Computed values

DFT-LDA run on cubic MnFe (Pm-3m, No. 221), ε_[111] = -1.5%, uniaxial finished: net moment = 1.46 μB per atom
CHGNet 0.3.0+D3(BJ) (machine-learned potential) run on Ba2YGaTe5 (Cmc21), -3.6% uniaxial strain along [001], other dimensions held finished: energy relative to the unstrained cell = 3.624 meV/atom, uniaxial stress, positive in tension = -0.969 GPa